First-principles data

Crystal	System	Method	Remark	Result
amorphous In-Zn oxide (In:Zn = 2:1)	O atom (bonded to 3 In and 1 Zn; 3.80 Å from the defect) at an O vacancy (charge 0; the missing O was bonded to 1 In and 3 Zn; nearest metals Zn at 1.9 Å, In at 2.2 Å, Zn at 2.3 Å, Zn at 2.3 Å and In at 3.3 Å)	r2SCAN	not checked against measurements; a learned potential made the glass; includes a lasting rearrangement of the glass; with the core hole its sign may differ	O 1s binding energy shift in the initial-state approximation, relative to the O mean in the pristine film 0.40 eV; initial-state oxygen 1s core-electron binding energy minus that of the same atom without the defect -0.06 eV
In2O3 with an amorphous structure	O atom (bonded to 4 In; 3.19 Å from the defect) at an O vacancy holding one H (charge +1; as H on metal; the missing O was bonded to 4 In; nearest metals In at 2.0 Å, In at 2.1 Å, In at 2.2 Å, In at 2.9 Å and In at 3.5 Å)	r2SCAN	not checked against measurements; a learned potential made the glass; without the cell's charged background, about 0.2 eV higher per unit of positive charge; with the core hole its sign may differ	O 1s binding energy shift in the initial-state approximation, relative to the O mean in the pristine film -0.16 eV; initial-state oxygen 1s core-electron binding energy minus that of the same atom without the defect -0.02 eV
In-Ga-O in the amorphous phase (In:Ga at. ratio 2:1)	O atom (bonded to 2 In and 1 Ga; 2.80 Å from the defect) at an O vacancy holding one H (charge +1; as H on metal; the missing O was bonded to 2 In and 1 Ga; nearest metals Ga at 1.9 Å, In at 2.3 Å, In at 2.6 Å, In at 3.2 Å and In at 3.4 Å)	r2SCAN	not checked against measurements; a learned potential made the glass; without the cell's charged background, about 0.2 eV higher per unit of positive charge; with the core hole its sign may differ	O 1s binding energy shift in the initial-state approximation, relative to the O mean in the pristine film -0.14 eV; initial-state oxygen 1s core-electron binding energy minus that of the same atom without the defect 0.20 eV
In-Ga-O in the amorphous phase (In:Ga at. ratio 1:2)	O atom (bonded to 2 In and 1 Ga; 2.51 Å from the defect) at an O vacancy holding two H (charge +2; as one H on metal and a hydroxyl; the missing O was bonded to 1 In and 2 Ga; nearest metals Ga at 1.9 Å, In at 2.2 Å, Ga at 2.5 Å, Ga at 2.8 Å and Ga at 3.6 Å)	r2SCAN	not checked against measurements; a learned potential made the glass; without the cell's charged background, about 0.2 eV higher per unit of positive charge; with the core hole its sign may differ	O 1s binding energy shift in the initial-state approximation, relative to the O mean in the pristine film -0.18 eV; initial-state oxygen 1s core-electron binding energy minus that of the same atom without the defect 0.10 eV
a-InGaZnO (In:Ga:Zn = 2:1:1)	O atom (bonded to 2 In and 1 Ga; 3.73 Å from the defect) at interstitial H (charge -1; as a hydroxyl; nearest metals Ga at 2.2 Å, Zn at 2.3 Å, In at 2.4 Å, In at 3.0 Å and In at 3.0 Å)	r2SCAN	not checked against measurements; a learned potential made the glass; it may ionize in a larger cell; metals trap two of the electrons, and in HSE06 such forms are almost never as stable as charge +1; without the cell's charged background, about 0.2 eV higher per unit of positive charge; with the core hole its sign may differ	O 1s binding energy shift in the initial-state approximation, relative to the O mean in the pristine film 0.11 eV; initial-state oxygen 1s core-electron binding energy minus that of the same atom without the defect 0.17 eV
amorphous In-Zn oxide (In:Zn = 5:1)	O atom (bonded to 4 In; 3.31 Å from the defect) at an O vacancy holding two H (charge +2; as one H on metal and a hydroxyl; the missing O was bonded to 3 In; nearest metals In at 2.0 Å, In at 2.1 Å, In at 2.3 Å, Zn at 3.4 Å and In at 3.6 Å)	r2SCAN	not checked against measurements; a learned potential made the glass; without the cell's charged background, about 0.2 eV higher per unit of positive charge; with the core hole its sign may differ	O 1s binding energy shift in the initial-state approximation, relative to the O mean in the pristine film 0.33 eV; initial-state oxygen 1s core-electron binding energy minus that of the same atom without the defect 0.07 eV
Ga-Zn-O in the amorphous phase (Ga:Zn at. ratio 2:1)	O atom (bonded to 2 Ga and 1 Zn; 2.90 Å from the defect) at an O vacancy holding one H (charge +1; as H on metal; the missing O was bonded to 3 Ga; nearest metals Ga at 1.6 Å, Ga at 2.2 Å, Ga at 2.7 Å, Zn at 3.2 Å and Ga at 3.5 Å)	r2SCAN	not checked against measurements; a learned potential made the glass; without the cell's charged background, about 0.2 eV higher per unit of positive charge; with the core hole its sign may differ	O 1s binding energy shift in the initial-state approximation, relative to the O mean in the pristine film 0.12 eV; initial-state oxygen 1s core-electron binding energy minus that of the same atom without the defect 0.01 eV
amorphous In-Zn oxide (In:Zn = 1:3)	O atom (bonded to 3 In and 1 Zn; 3.44 Å from the defect) at an O vacancy with one H 3.4 Å away (charge -1; as H on metal; the missing O was bonded to 3 In and 1 Zn; the metals nearest to the vacant site are In at 1.7 Å, Zn at 2.0 Å, Zn at 2.2 Å, Zn at 2.7 Å and Zn at 3.0 Å)	r2SCAN	not checked against measurements; a learned potential made the glass; it may ionize in a larger cell; metals trap two of the electrons, and in HSE06 such forms are almost never as stable as charge +1; without the cell's charged background, about 0.2 eV higher per unit of positive charge; with the core hole its sign may differ	O 1s binding energy shift in the initial-state approximation, relative to the O mean in the pristine film -0.19 eV; initial-state oxygen 1s core-electron binding energy minus that of the same atom without the defect -0.10 eV
amorphous In-Ga-Zn oxide (In:Ga:Zn = 2:1:2)	O atom (bonded to 1 In and 2 Ga; 2.60 Å from the defect) at an O vacancy with one H 2.9 Å away (charge -1; as H on metal; the missing O was bonded to 2 Ga and 1 Zn; the metals nearest to the vacant site are In at 2.1 Å, In at 2.1 Å, Zn at 2.2 Å, Zn at 3.3 Å and Ga at 3.4 Å)	r2SCAN	not checked against measurements; a learned potential made the glass; it may ionize in a larger cell; metals trap two of the electrons, and in HSE06 such forms are almost never as stable as charge +1; includes a lasting rearrangement of the glass; without the cell's charged background, about 0.2 eV higher per unit of positive charge; with the core hole its sign may differ	O 1s binding energy shift in the initial-state approximation, relative to the O mean in the pristine film -0.04 eV; initial-state oxygen 1s core-electron binding energy minus that of the same atom without the defect -0.28 eV
a-InGaZnO (In:Ga:Zn = 1:4:1)	O atom (bonded to 2 Ga and 1 Zn; 3.40 Å from the defect) at an O vacancy (charge 0; the missing O was bonded to 1 Ga and 2 Zn; nearest metals Zn at 1.5 Å, Ga at 1.7 Å, Zn at 1.9 Å, Ga at 3.2 Å and In at 3.6 Å)	r2SCAN	not checked against measurements; a learned potential made the glass; includes a lasting rearrangement of the glass; with the core hole its sign may differ	O 1s binding energy shift in the initial-state approximation, relative to the O mean in the pristine film 0.47 eV; initial-state oxygen 1s core-electron binding energy minus that of the same atom without the defect 0.22 eV
Ga-Zn-O in the amorphous phase (Ga:Zn at. ratio 1:5)	O atom (bonded to 1 Ga and 3 Zn; 3.51 Å from the defect) at an O vacancy holding two H (charge 0; as two H on metals; the missing O was bonded to 1 Ga and 3 Zn; nearest metals Ga at 1.6 Å, Zn at 2.1 Å, Zn at 2.2 Å, Zn at 3.0 Å and Zn at 3.5 Å)	r2SCAN	not checked against measurements; a learned potential made the glass; includes a lasting rearrangement of the glass; with the core hole its sign may differ	O 1s binding energy shift in the initial-state approximation, relative to the O mean in the pristine film 0.35 eV; initial-state oxygen 1s core-electron binding energy minus that of the same atom without the defect -0.14 eV
a-InGaZnO (In:Ga:Zn = 1:2:1)	O atom (bonded to 1 In, 1 Ga and 1 Zn; 3.75 Å from the defect) at interstitial H (charge +1; as a hydroxyl; nearest metals Zn at 2.3 Å, In at 2.4 Å, Ga at 2.6 Å, In at 2.6 Å and Ga at 2.8 Å)	r2SCAN	not checked against measurements; a learned potential made the glass; without the cell's charged background, about 0.2 eV higher per unit of positive charge; with the core hole its sign may differ	O 1s binding energy shift in the initial-state approximation, relative to the O mean in the pristine film -0.38 eV; initial-state oxygen 1s core-electron binding energy minus that of the same atom without the defect 0.22 eV
Ga-Zn-O in the amorphous phase (Ga:Zn at. ratio 1:2)	O atom (neighbours Zn at 1.91 Å (which has 4 O), Ga at 1.95 Å (5 O), Zn at 2.01 Å (4 O), Zn at 2.02 Å (5 O)), pristine, quenched model 4	r2SCAN	not checked against measurements; a learned potential made the glass	O 1s binding energy shift in the initial-state approximation, relative to the O mean in the pristine film -0.46 eV
amorphous In-Ga-Zn oxide (In:Ga:Zn = 1:1:2)	O atom (bonded to 1 Ga and 2 Zn; 2.41 Å from the defect) at interstitial H (charge -1; as H on metal; nearest metals Ga at 1.7 Å, Zn at 1.8 Å, Zn at 2.3 Å, Ga at 2.4 Å and Ga at 3.5 Å)	r2SCAN	not checked against measurements; a learned potential made the glass; usually not the lowest form at this charge; without the cell's charged background, about 0.2 eV higher per unit of positive charge; with the core hole its sign may differ	O 1s binding energy shift in the initial-state approximation, relative to the O mean in the pristine film -0.58 eV; initial-state oxygen 1s core-electron binding energy minus that of the same atom without the defect -0.30 eV
amorphous In-Ga oxide (In:Ga = 3:1)	O atom (bonded to 2 In and 1 Ga; 1.74 Å from the defect) at interstitial H (charge -1; as a hydroxyl; nearest metals Ga at 2.4 Å, In at 2.4 Å, In at 2.5 Å, In at 2.7 Å and In at 3.5 Å)	r2SCAN	not checked against measurements; a learned potential made the glass; metals trap two of the electrons, and in HSE06 such forms are almost never as stable as charge +1; includes a lasting rearrangement of the glass; without the cell's charged background, about 0.2 eV higher per unit of positive charge; with the core hole its sign may differ	O 1s binding energy shift in the initial-state approximation, relative to the O mean in the pristine film 0.09 eV; initial-state oxygen 1s core-electron binding energy minus that of the same atom without the defect 0.15 eV
a-InGaZnO (In:Ga:Zn = 10:1:1)	O atom (neighbours In at 2.05 Å (which has 4 O), In at 2.11 Å (5 O), In at 2.23 Å (5 O); 2.37 Å from the defect) at an O vacancy holding one H (charge -1; as H on metal; the missing O was bonded to 4 In; nearest metals In at 1.7 Å, In at 1.9 Å, In at 2.6 Å, In at 2.6 Å and In at 4.0 Å)	r2SCAN	not checked against measurements; a learned potential made the glass; it may ionize in a larger cell; metals trap two of the electrons, and in HSE06 such forms are almost never as stable as charge +1; without the cell's charged background, about 0.2 eV higher per unit of positive charge; with the core hole its sign may differ	O 1s binding energy shift in the initial-state approximation, relative to the O mean in the pristine film 0.15 eV; initial-state oxygen 1s core-electron binding energy minus that of the same atom without the defect -0.44 eV
amorphous InGaZnO4 with a low mass density of 4.75 g cm⁻³	O atom (bonded to 2 In and 2 Zn; 2.48 Å from the defect) at an O vacancy holding two H (charge 0; as two H on metals; the missing O was bonded to 1 In and 3 Zn; nearest metals Zn at 1.8 Å, In at 1.9 Å, Zn at 2.0 Å, Zn at 3.2 Å and Zn at 3.2 Å)	r2SCAN	not checked against measurements; a learned potential made the glass; includes a lasting rearrangement of the glass; with the core hole its sign may differ	O 1s binding energy shift in the initial-state approximation, relative to the O mean in the pristine film 0.12 eV; initial-state oxygen 1s core-electron binding energy minus that of the same atom without the defect 0.33 eV
a-InGaZnO (In:Ga:Zn = 5:1:6)	O atom (bonded to 2 In and 1 Zn; 3.39 Å from the defect) at interstitial H (charge -1; as a hydroxyl; nearest metals Zn at 2.3 Å, Zn at 2.6 Å, In at 2.7 Å, In at 2.9 Å and In at 2.9 Å)	r2SCAN	not checked against measurements; a learned potential made the glass; it may ionize in a larger cell; metals trap two of the electrons, and in HSE06 such forms are almost never as stable as charge +1; includes a lasting rearrangement of the glass; without the cell's charged background, about 0.2 eV higher per unit of positive charge; with the core hole its sign may differ	O 1s binding energy shift in the initial-state approximation, relative to the O mean in the pristine film -0.21 eV; initial-state oxygen 1s core-electron binding energy minus that of the same atom without the defect 0.20 eV
Ga-Zn-O in the amorphous phase (Ga:Zn at. ratio 5:1)	O atom (bonded to 3 Ga; 3.27 Å from the defect) at interstitial H (charge +1; as a hydroxyl; nearest metals Ga at 2.3 Å, Ga at 2.4 Å, Ga at 2.7 Å, Ga at 2.9 Å and Ga at 3.0 Å)	r2SCAN	not checked against measurements; a learned potential made the glass; without the cell's charged background, about 0.2 eV higher per unit of positive charge; with the core hole its sign may differ	O 1s binding energy shift in the initial-state approximation, relative to the O mean in the pristine film 0.06 eV; initial-state oxygen 1s core-electron binding energy minus that of the same atom without the defect 0.40 eV
amorphous In-Zn oxide (In:Zn = 1:2)	O atom (bonded to 1 In and 3 Zn; to 1 In and 4 Zn without the defect; 3.60 Å from the defect) at interstitial H (charge -1; as a hydroxyl; nearest metals Zn at 2.4 Å, Zn at 2.5 Å, Zn at 2.5 Å, Zn at 2.5 Å and In at 3.1 Å)	r2SCAN	not checked against measurements; a learned potential made the glass; it may ionize in a larger cell; metals trap two of the electrons, and in HSE06 such forms are almost never as stable as charge +1; includes a lasting rearrangement of the glass; without the cell's charged background, about 0.2 eV higher per unit of positive charge; with the core hole its sign may differ	O 1s binding energy shift in the initial-state approximation, relative to the O mean in the pristine film 0.21 eV; initial-state oxygen 1s core-electron binding energy minus that of the same atom without the defect 0.10 eV
Ga-Zn-O in the amorphous phase (Ga:Zn at. ratio 1:1)	O atom (bonded to 2 Ga and 1 Zn; 3.38 Å from the defect) at an O vacancy (charge +2; the missing O was bonded to 1 Ga and 2 Zn; nearest metals Zn at 2.5 Å, Zn at 2.5 Å, Ga at 2.8 Å, Ga at 3.1 Å and Ga at 3.4 Å)	r2SCAN	not checked against measurements; a learned potential made the glass; includes a lasting rearrangement of the glass; without the cell's charged background, about 0.2 eV higher per unit of positive charge; with the core hole its sign may differ	O 1s binding energy shift in the initial-state approximation, relative to the O mean in the pristine film 0.02 eV; initial-state oxygen 1s core-electron binding energy minus that of the same atom without the defect -0.09 eV
a-InGaZnO (In:Ga:Zn = 1:1:4)	O atom (bonded to 1 Ga and 3 Zn; 2.83 Å from the defect) at an O vacancy holding one H (charge -1; as H on metal; the missing O was bonded to 1 Ga and 2 Zn; nearest metals Ga at 1.6 Å, Zn at 1.7 Å, Zn at 2.3 Å, Zn at 3.1 Å and Zn at 3.2 Å)	r2SCAN	not checked against measurements; a learned potential made the glass; metals trap two of the electrons, and in HSE06 such forms are almost never as stable as charge +1; without the cell's charged background, about 0.2 eV higher per unit of positive charge; with the core hole its sign may differ	O 1s binding energy shift in the initial-state approximation, relative to the O mean in the pristine film 0.40 eV; initial-state oxygen 1s core-electron binding energy minus that of the same atom without the defect 0.27 eV
a-InGaZnO (In:Ga:Zn = 2:3:1)	O atom (bonded to 1 In, 2 Ga and 1 Zn; to 1 In and 2 Ga without the defect; 3.69 Å from the defect) at interstitial H (charge -1; as a hydroxyl; nearest metals Ga at 2.5 Å, In at 2.7 Å, In at 2.8 Å, In at 3.0 Å and Ga at 3.0 Å)	r2SCAN	not checked against measurements; a learned potential made the glass; it may ionize in a larger cell; metals trap two of the electrons, and in HSE06 such forms are almost never as stable as charge +1; without the cell's charged background, about 0.2 eV higher per unit of positive charge; with the core hole its sign may differ	O 1s binding energy shift in the initial-state approximation, relative to the O mean in the pristine film 0.27 eV; initial-state oxygen 1s core-electron binding energy minus that of the same atom without the defect -0.01 eV
In-Zn-O in the amorphous phase (In:Zn at. ratio 1:1)	O atom (bonded to 2 In and 2 Zn; to 1 In and 2 Zn without the defect; 2.65 Å from the defect) at interstitial H (charge -1; as H on metal; nearest metals Zn at 1.6 Å, In at 2.0 Å, In at 2.7 Å, Zn at 2.7 Å and Zn at 2.8 Å)	r2SCAN	not checked against measurements; a learned potential made the glass; usually not the lowest form at this charge; includes a lasting rearrangement of the glass; without the cell's charged background, about 0.2 eV higher per unit of positive charge; with the core hole its sign may differ	O 1s binding energy shift in the initial-state approximation, relative to the O mean in the pristine film -0.37 eV; initial-state oxygen 1s core-electron binding energy minus that of the same atom without the defect 0.03 eV
a-InGaZnO (In:Ga:Zn = 3:2:1)	O atom (bonded to 2 In and 2 Ga; 3.11 Å from the defect) at an O vacancy (charge +2; the missing O was bonded to 1 In, 2 Ga and 1 Zn; nearest metals Zn at 2.4 Å, Ga at 2.5 Å, In at 2.8 Å, Ga at 2.9 Å and Ga at 3.5 Å)	r2SCAN	not checked against measurements; a learned potential made the glass; without the cell's charged background, about 0.2 eV higher per unit of positive charge; with the core hole its sign may differ	O 1s binding energy shift in the initial-state approximation, relative to the O mean in the pristine film 0.78 eV; initial-state oxygen 1s core-electron binding energy minus that of the same atom without the defect 0.24 eV
Ga2O3 with an amorphous structure	O atom (bonded to 3 Ga; 3.14 Å from the defect) at interstitial H (charge -1; as a hydroxyl; nearest metals Ga at 2.4 Å, Ga at 2.4 Å, Ga at 2.5 Å, Ga at 3.0 Å and Ga at 3.2 Å)	r2SCAN	not checked against measurements; a learned potential made the glass; metals trap two of the electrons; without the cell's charged background, about 0.2 eV higher per unit of positive charge; with the core hole its sign may differ	O 1s binding energy shift in the initial-state approximation, relative to the O mean in the pristine film -0.04 eV; initial-state oxygen 1s core-electron binding energy minus that of the same atom without the defect 0.04 eV
a-InGaZnO (In:Ga:Zn = 3:1:1)	O atom (bonded to 2 In and 2 Ga; to 1 In and 3 Ga without the defect; 2.64 Å from the defect) at an O vacancy holding two H (charge 0; as two H on metals; the missing O was bonded to 1 In and 2 Ga; nearest metals Ga at 2.0 Å, Ga at 2.2 Å, In at 2.7 Å, In at 3.4 Å and In at 3.6 Å)	r2SCAN	not checked against measurements; a learned potential made the glass; with the core hole its sign may differ	O 1s binding energy shift in the initial-state approximation, relative to the O mean in the pristine film 0.12 eV; initial-state oxygen 1s core-electron binding energy minus that of the same atom without the defect 0.26 eV
amorphous In-Ga-Zn oxide (In:Ga:Zn = 5:1:3)	O atom (bonded to 2 In and 2 Zn; 3.14 Å from the defect) at an O vacancy (charge 0; the missing O was bonded to 2 In and 2 Zn; nearest metals Zn at 1.6 Å, Zn at 1.7 Å, In at 2.0 Å, In at 2.3 Å and Ga at 3.3 Å)	r2SCAN	not checked against measurements; a learned potential made the glass; the structure isn't a minimum in HSE06; with the core hole its sign may differ	O 1s binding energy shift in the initial-state approximation, relative to the O mean in the pristine film -0.01 eV; initial-state oxygen 1s core-electron binding energy minus that of the same atom without the defect 0.08 eV
In-Zn-O in the amorphous phase (In:Zn at. ratio 1:5)	O atom (bonded to 2 In and 2 Zn; 2.50 Å from the defect) at an O vacancy (charge +2; the missing O was bonded to 4 Zn; nearest metals Zn at 2.0 Å, Zn at 2.1 Å, Zn at 2.3 Å, Zn at 2.5 Å and Zn at 3.3 Å)	r2SCAN	not checked against measurements; a learned potential made the glass; includes a lasting rearrangement of the glass; without the cell's charged background, about 0.2 eV higher per unit of positive charge; with the core hole its sign may differ	O 1s binding energy shift in the initial-state approximation, relative to the O mean in the pristine film 0.47 eV; initial-state oxygen 1s core-electron binding energy minus that of the same atom without the defect 0.29 eV
a-InGaZnO (In:Ga:Zn = 2:1:3)	O atom (bonded to 1 In and 3 Ga; to 1 In and 2 Ga without the defect; 3.89 Å from the defect) at an O vacancy (charge 0; the missing O was bonded to 2 In and 1 Zn; nearest metals Zn at 1.3 Å, In at 2.1 Å, In at 2.2 Å, Ga at 2.9 Å and Ga at 3.0 Å)	r2SCAN	not checked against measurements; a learned potential made the glass; with the core hole its sign may differ	O 1s binding energy shift in the initial-state approximation, relative to the O mean in the pristine film 0.70 eV; initial-state oxygen 1s core-electron binding energy minus that of the same atom without the defect 0.23 eV
amorphous In-Ga oxide (In:Ga = 1:1)	O atom (bonded to 3 In and 1 Ga; 3.33 Å from the defect) at an O vacancy with one H 3.2 Å away (charge -1; as H on metal; the missing O was bonded to 3 In and 1 Ga; the metals nearest to the vacant site are Ga at 1.7 Å, In at 1.8 Å, In at 2.5 Å, Ga at 3.6 Å and Ga at 3.7 Å)	r2SCAN	not checked against measurements; a learned potential made the glass; metals trap two of the electrons, and in HSE06 such forms are almost never as stable as charge +1; without the cell's charged background, about 0.2 eV higher per unit of positive charge; with the core hole its sign may differ	O 1s binding energy shift in the initial-state approximation, relative to the O mean in the pristine film 0.59 eV; initial-state oxygen 1s core-electron binding energy minus that of the same atom without the defect 0.11 eV
amorphous In-Ga oxide (In:Ga = 1:5)	O atom (of a hydroxyl; neighbours Ga at 1.97 Å (which has 5 O), Ga at 2.10 Å (5 O), Ga at 2.23 Å (5 O); H at 0.964 Å; 0.96 Å from the defect) at interstitial H (charge -1; as a hydroxyl; nearest metals Ga at 2.6 Å, Ga at 2.6 Å, Ga at 2.7 Å, Ga at 2.8 Å and Ga at 3.0 Å)	r2SCAN	not checked against measurements; a learned potential made the glass; metals trap two of the electrons, and in HSE06 such forms are almost never as stable as charge +1; includes a lasting rearrangement of the glass; without the cell's charged background, about 0.2 eV higher per unit of positive charge; with the core hole its sign may differ	O 1s binding energy shift in the initial-state approximation, relative to the O mean in the pristine film 0.91 eV; initial-state oxygen 1s core-electron binding energy minus that of the same atom without the defect 1.57 eV